With r2SCAN meta-GGA, we obtain for the coincidence interface of Cu(111) with Si-terminated 3C-SiC(111) (13:9 supercell match, relative rotation 13.9°, with the strain (-1.4% and -1.4%) applied to SiC) (remark: not checked against measurements; an idealized interface) a work of separation for cohesive failure in the Cu, leaving its interfacial layer bonded to the other side of 2.95 J m-2.
With r2SCAN meta-GGA, we obtain for the coincidence interface of Cu(111) with Ti-terminated TiN(111) (4:3 supercell match, relative rotation 30°, with the strain (-2.4% and -2.4%) applied to TiN) (remark: not checked against measurements; an idealized interface) a work of separation for cohesive failure in the Cu, leaving its interfacial layer bonded to the other side of 3.00 J m-2.
Calculations on the coherent interface of Cu(111) with two sheets of h-BN (matched at 1:1 surface cells, rotated by 0°, BN strained by 0.7% and 0.7%) with r2SCAN meta-GGA (remark: not checked against measurements; an idealized interface) yield a work of separation for cohesive failure in the Cu, leaving its interfacial layer bonded to the other side of 2.74 J m-2.